rev-vdW-DF2 gives the reaction SiF* → F* + Si* on Si-terminated tetragonal WSi2(112) precovered with 12.1 O per nm² (1.24 nm² cell) (remark: the surface itself rearranges; the layer rearranges into a higher form than its reference, and a lower one may exist; may include a further rebuilding of the surface) a TS F···Si distance (bond cleavage) of 1.84 Å, a magnitude of the imaginary vibrational wavenumber at the saddle point, slab kept rigid of 141 cm-1, a net QTAIM charge on the adsorbate in the transition state of -0.42 e and a ZPE difference between transition state and initial state of -0.02 eV.
rev-vdW-DF2 predicts that the loss of one F atom from adsorbed SiH2F2 to the Si/Ti-terminated Ti5Si3(0001) surface, leaving SiH2F* and F* (remark: the program warned about an electronic state; the barrier may be too low, as DFT didn't follow the whole path) has a TS F···Si distance (bond cleavage) of 2.26 Å, a magnitude of the imaginary vibrational wavenumber at the saddle point, slab kept rigid of 150 cm-1, a net QTAIM charge on the adsorbate in the transition state of -1.23 e and a ZPE difference between transition state and initial state of -0.04 eV.